Calculated properties

* 10H-silicon carbide (space group P3m1, No. 156), +1% biaxial strain parallel to (10-10): optB86b-vdW computed band gap 1.90 eV; vs experiment: unstrained SiC (phase not stated): band gap 2.86 eV (indirect)